r²SCAN run on H4MgCdO4, sheet, +1% biaxial strain in its plane finished: out-of-plane distance between the outermost atoms = 4.088 Å, d_min(O–first shell) = 0.961 Å, largest O–ligand distance in the first coordination shell = 0.962 Å
GGA-PBEsol run on Ti₄SeS₇, 2D slab, uniaxially strained by -0.75% along a shortest lattice vector finished: out-of-plane distance between the outermost atoms = 3.058 Å
GGA-PBEsol run on carbon, 2D slab, -2% in-plane uniaxial strain perpendicular to the shortest lattice vector finished: out-of-plane distance between the outermost atoms = 0.000 Å
GGA-PBEsol run on niobium dioxide, 2D slab, uniaxially strained by +1.6% along a shortest lattice vector, transverse dimensions unchanged finished: out-of-plane distance between the outermost atoms = 2.328 Å
r²SCAN run on MgAl2H8, sheet, +1.5% biaxial strain in its plane finished: out-of-plane distance between the outermost atoms = 6.668 Å, d_min(Al–first shell) = 1.574 Å, largest Al–ligand distance in the first coordination shell = 1.629 Å